clean (111) surface of copper, reaction C4H4N* + H2O → pyrrole + OH* at a full inhibitor layer of pyrrole (bound by pyrrole → C4H4N* + ½ H2; 4.0 per nm²), 1.48 nm² supercell by rev-vdW-DF2//r2SCAN+rVV10 (remark: r2SCAN+rVV10 missed its lab check on layers' densities and losses; includes a rearrangement of the surface) => activation barrier from the adsorbed state 0.22 eV
amorphous oxide of In and Zn in the atomic ratio 1:2, Zn atom (bonded to 4 O; 3.93 Å from the defect) at an O vacancy holding two H (charge 0; as two H on metals; the missing O was bonded to 4 In; nearest metals In at 2.3 Å, In at 2.6 Å, In at 2.6 Å, In at 2.8 Å and Zn at 3.0 Å) by HSE06 on r2SCAN geometries (remark: such values missed their lab check; a learned potential made the glass) => C_Q(⁶⁷Zn) 23.0 MHz